Calculated properties

Q: What does r2SCAN meta-GGA give for Hf4 N1 (Cmce, #64)?
A: The modulus of rigidity is 85 GPa and the elastic modulus (E) is 211 GPa.

Task: estimate the HSE06 hybrid DFT result for Fe1 O6 Sb2 (P4_2/mnm, #136).
Answer: maximum local moment m_max 3.48 μ_B, μ_0M_s 0.00 T and E(lowest non-FM order) − E(FM) -3 meV per magnetic atom

Q: What does r2SCAN meta-GGA give for Al2 Co5 Tc1 (I4/mmm, #139)?
A: The volume is 11.8 Å³/atom.

Task: estimate the r²SCAN, harmonic result for La3 N2 Sn1 (Pmmn, #59).
Answer: lowest optical phonon frequency ω_opt(Γ) in r2SCAN (< 0 if imaginary) 49 1/cm, r2SCAN maximum zone-center phonon frequency without the nonanalytic correction 490 1/cm, lowest r2SCAN vibrational frequency among modes that double the unit cell (negative for an imaginary mode) 24 1/cm, r2SCAN most negative phonon frequency (0 if no imaginary modes) 0 1/cm, maximum phonon frequency (r2SCAN) 493 1/cm and mean vibrational frequency from the r²SCAN functional 192 1/cm

Q: What does r2SCAN meta-GGA give for the (011) surface of AgAsSe (Pnma)?
A: The WF is 5.27 eV.

Q: What does the study of a defect (r²SCAN, against HSE06's band edges, with one trapped carrier's self-interaction removed) give for Pb_Bi in orthorhombic bismuth metasilicate (Cmc2_1, #36)?
A: The dopant formation energy at mid-gap is 0.32 eV.

Task: estimate the r²SCAN+rVV10 result for Cs3Bi (Fm-3m).
Answer: formation energy of the most stable exchange antisite pair 4.67 eV

Task: estimate the GW (G₀W₀@HSE06) result for Ag1 Cd2 Ga1 S2 Te2 (Cm, #8) (start: HSE06).
Answer: computed band gap 0.98 eV